Simulation summary

We ran GGA-PBEsol on hexagonal NbPd2Al in P6_3/mmc, #194 and found that its formation energy is -0.49 eV/atom.
When orthorhombic BaPt2CuAgAu in Pma2, #28 ((2,2) superlattice) is calculated with r²SCAN+rVV10, the theoretical band gap is 0.00 eV.
When cubic CsKRuI6 in F-43m, #216 ((1,1) superlattice) is calculated with r²SCAN, the magnetic moment is 0.22 μB/atom.
When tetragonal LaYAl2O6 in P4/mmm, #123 ((1,1) superlattice) is calculated with TASK, the onset of strong absorption (10 per μm) is 5.867 eV, the reflectance at 589 nm is 10.56 %, the refractive index at 589 nm is 1.963, the extinction coefficient at 589 nm is 0.000, the refractive index at 193 nm is 2.601 and the extinction coefficient at 193 nm is 0.444.
When AlB2-type CaSi2 is calculated with HSE, the density of states within about 0.4 eV of the Fermi level is 0.395 states/eV per atom.
We ran GGA-PBEsol on tetragonal MnCoN2 in P-4m2, #115 ((1,1) superlattice) and found that its volume is 9.3 Å³/atom.
We ran r²SCAN on Y2CdZn in Pmma and found that its density is 6.061 g/cm³, its mean distance to the nearest neighbour is 3.095 Å, its lattice constant a is 5.181 Å, its lattice constant b is 3.637 Å, its lattice constant c is 10.34 Å and its mean distance from Cd to its 8 nearest neighbours is 3.211 Å.
When rhombohedral ordered CaSi0.5Ge0.5O3 in R-3m, #166 ((2,2) superlattice) is calculated with DD-r²SCANH, the theoretical band gap is 5.44 eV.